Computed values

- wurtzite Al0.67Sc0.33N with Mg on 4.17% of the cation sites and Ti on 4.17% of the cation sites, stress-free, one quasi-random Al28Sc16Ti2Mg2N48 cell, single domain: HSE06 (remark: the same calculation in r2SCAN+rVV10 missed its lab check) piezoelectric constant d33 28.6 pm/V, piezoelectric constant d31 -10.0 pm/V, piezoelectric constant d15 -2.0 pm/V, piezoelectric constant d33,f of a clamped film (along c) 14.38 pm/V
- gas-phase negative ion formation via e⁻ + CH3 → CH2 + H⁻: CCSD(T)//ωB97X-D3(BJ) (remark: not checked against measurements) thermochemical threshold energy at 0 K 3.98 eV